First-principles data

According to r2SCAN+rVV10, the reaction B-O + HF → B-F + H-O of one molecule with one B-O bond in borophosphosilicate glass (Si28B6P4O75, B:P:Si = 3:2:14) (post-reaction structure for one representative 1.35 Å bond, target B linked to 3 O, leaving-group O linked to 1 B and 1 Si at 142° to that bond) (remark: the glass is a bond-switching model) has an internuclear distance r between the attacked boron and the leaving oxygen of 2.31 Å, a separation between the B under attack and the incoming molecule's F of 1.34 Å, a distance between the attacking molecule's fluorine and the transferring hydrogen of 3.33 Å and a distance between the leaving O and the transferred H of 0.97 Å. At the r2SCAN+rVV10 level, the reaction B-O + HF → B-F + H-O of one molecule with one B-O bond in borosilicate glass with four B to 15 Si (modelled as Si30B8O72) (at one 1.37 Å bond picked for a low transition state, with the attacked B bonded to 3 O, and the leaving O to 1 B and 1 Si at an angle of 124° to the bond, with the molecule beside it, before it reacts) (remark: the glass is a bond-switching model) shows an internuclear distance r between the attacked boron and the leaving oxygen of 1.38 Å, a separation between the B under attack and the incoming molecule's F of 2.77 Å, a distance between the attacking molecule's fluorine and the transferring hydrogen of 0.95 Å and a distance between the leaving O and the transferred H of 2.92 Å.